Computed values

[HSE06] indium gallium zinc oxide (InGaZnO4) (space group P2/m), Mn-on-Ga substitution (MnGa), ordered-cation model, N↑ − N↓ equivalent to 2 μB at q = +2 and 3 μB at q = +1 (remark: such barriers missed their lab check, and real ones can be far lower): classical electron capture barrier at charge +2 from the configuration coordinate diagram = 0.37 eV, classical barrier to hole trapping by the defect in charge state +1, from configuration-coordinate curves = 0.18 eV
[r2SCAN] Al-substituting Ta at the [001] symmetric tilt Σ5 (310) grain boundary in CsCl-type NiAl, solute on the Al site 1.9 Å away from the interface plane, boundary area of 0.78 nm² per solute atom (remark: not checked against measurements): energy change on moving the solute from a substitutional site in bulk NiAl to the segregation site = -0.52 eV
[PBEsol (partly with r²SCAN force constants) + T-matrix and Boltzmann transport] diamond (C), Rh on a lattice site (RhC), +1 charge state, excluding phonon scattering by free carriers (remark: the same calculation in r2SCAN missed its lab check on dopants that give free carriers; from a small supercell, whose images affect the defect strongly): defect concentration nd that lowers κL by 10% at 300 K = 1.5e+18 cm⁻³, defect concentration nd that lowers κL by 50% at 300 K = 2.4e+19 cm⁻³
[rev-vdW-DF2//r²SCAN+rVV10] amorphous SiO2 with 1.4 × 10¹⁴ free OH groups/cm², etch step (*O)2SiF2 + HF(g) + HF(g) → (*O)SiF3 + *OH + HF(g) (HF breaking the Si-O back bond, with a second HF as the proton's relay; once the site has reacted with 1 HF), Si site, starting coordination 2 F (1.58, 1.58 Å) + 2 O (1.59, 1.60 Å), rupture of the 1.60 Å bond, lateral cell area 1.45 nm² (remark: not checked against measurements; one patch of a glass that a learned potential made; one site of one small amorphous model; the surface is metastable, as it has a lower form): energy of the separated products relative to the separated reactants = -0.32 eV, net energy change from separated reactants to separated products at the best site located = -0.57 eV, reaction energy before product desorption (relative to isolated reactants) = -0.80 eV
[r2SCAN] amorphous Ga2O3, Ga atom (bonded to 5 O at 1.87 to 1.96 Å) (the lower in coupling of 2 such), defect-free, quenched sample 3 (remark: such values missed their lab check; a learned potential made the glass): C_Q (e²qQ/h) of ⁷¹Ga = -11.7 MHz, electric field gradient asymmetry parameter = 0.55
[r²SCAN ΔSCF on r²SCAN+rVV10 geometries] bare Mo(110), C atom (in C12H11Mo; bonded to 2 C and Mo, and to 2 Mo of the surface) of reacted Mo(C6H6)2 (split into C12H11Mo (on Mo) and H (on Mo)), coverage 0.89 per nm² (remark: its lab check passed, but had no case like this; other products may be lower): C 1s core-level binding energy relative to EF (calibrated against one experimental peak) = 284.19 eV
[r²SCAN+rVV10] tetragonal (P42/nmc) phase of Hf0.5Zr0.5O2 doped with Gd on 12.5% of cation sites, with 3.12% of the O sites vacant for charge compensation, epitaxially strained to the (001) plane of the polar phase at 0% biaxial strain, in its own lowest-energy orientation, single Hf14Zr14Gd4O62 SQS (remark: the tetragonal cell is distorted, and is tetragonal only on average): V per cation = 34.19 Å^3, σ∥ (mean in-plane stress, tensile positive) = 2.4 GPa
[optB88-vdW//rev-vdW-DF2] Al(CH3)Cl2(a) → AlCl2(a) + CH3(a) on the tungsten (110) surface (remark: this method puts whole depositions too far uphill; a pose with a barely broken bond is lower): ΔrE for separately adsorbed species = 0.03 eV
[r2SCAN] Cu at the coincidence interface of Ru(0001) with bcc Ta(110), one solute atom per 0.76 nm², matched at 6:5 surface cells, rotated by 19.5°, Ta strained by 0.2% and -1.8% (remark: this method missed its lab check; an idealized interface, with no sites tried inside the Ta; the conductor would break within itself first): Rice-Wang change in cleavage work per impurity atom (negative when embrittling), impurity left on the Ta side of the cleaved interface = -0.47 eV, change in ideal work of separation per area, solute remaining on the Ta surface = -0.10 J m-2
[r²SCAN+rVV10//rev-vdW-DF2] the reaction SiH2N(C(CH3)(NCH(CH3)2))(CH(CH3)2)* → SiHN(C(CH3)(NCH(CH3)2))(CH(CH3)2)* + H* on Ni/Si-terminated NiSi(010) (axes b < a < c) (remark: not checked against measurements): ΔrE for separately adsorbed species = -0.10 eV
[r²SCAN with half a core hole] non-crystalline In–Ga–Zn oxide with [In]:[Ga]:[Zn] = 10:1:1, O atom (of those within 4 Å) whose 1s level changes most at an O vacancy (charge 0) (remark: such values missed their lab check; a learned potential made the glass; most sites may ionize in a larger cell; some sites include a lasting rearrangement of the glass): mean shift of the O K-edge absorption onset relative to the same atom in the defect-free structure (14 sites) = -0.51 eV, change in onset energy of an atom's O K-edge absorption on introducing the defect, lowest of 14 sites = -1.02 eV, ΔE_onset (O K-edge XAS, same atom with defect minus without, max over 14 sites) = 0.08 eV, standard deviation (1σ) of the O K-edge absorption onset shift over 14 sites = 0.27 eV, O K-edge XANES onset energy shift with respect to the same atom in the defect-free host, averaged over the 3 sites where the absorber is bonded to 2 In and 1 Ga = -0.62 eV, shift of the onset of the O K-edge absorption (relative to the same atom without the defect, mean over the 5 sites where it's bonded to 4 In) = -0.44 eV
[rev-vdW-DF2] one W atom filling a single Si vacancy in the top atomic layer of the Si-terminated (111) facet of CoSi2, structural relaxation displaces tungsten from the site: h_W above the clean-surface top atomic plane = -2.05 Å, displacement Δr of W from its nominal lattice site = 2.05 Å, closest tungsten–silicon contact distance = 2.46 Å, closest tungsten–cobalt contact distance = 2.59 Å, net Bader charge of W = 0.32 e, greatest distance moved by a host atom = 0.31 Å
[HSE06-D3(BJ)//r²SCAN+rVV10 with a CCSD(T) cluster correction] Si(110):H (1 H per top Si), etch step (*Si)(*SiH)2SiH + H2O(g) → (*Si)(*SiH)2Si(OH) + H2(g) (H2O replacing H), 1.25 nm² supercell (remark: not checked against measurements): adsorption energy E_ads before reaction (negative = exothermic) = -0.11 eV, energy of the separated products relative to the separated reactants = -0.54 eV, reaction energy before product desorption (relative to isolated reactants) = -0.58 eV, desorption energy E_des of the volatile product = 0.05 eV
[r2SCAN] interstitial O in amorphous In2O3, charge -1, with O bonded to In at 2.21 Å, In at 2.24 Å, In at 2.26 Å, In at 2.26 Å (remark: a learned potential made the glass; a lower form of another sort isn't counted): Bader partial charge on that oxygen = -1.17 e
[r²SCAN+rVV10] antipolar Pbca phase of ZrO2 with 6.25% Te substitution on the cation sublattice, stress-free, Zr30Te2O64 SQS supercell, one configuration: mean Bader charge on Te atoms = 2.48 e, mean Bader charge on Zr atoms = 2.69 e, mean Bader charge on O atoms = -1.34 e
[HSE06-D3(BJ)//r²SCAN+rVV10] otherwise clean GaN(10-10) under +3.0% in-plane strain, reaction H* + H* → H2(g) (recombinative desorption) at two bonded surface atoms (Ga-H and N-H), surface cell area 1.40 nm² (remark: not checked against measurements): energy change of reaction, final state = separated products = 1.96 eV, ΔE_rxn (adsorbed products, before desorption) = 1.80 eV, energy of desorption of the gaseous product = 0.16 eV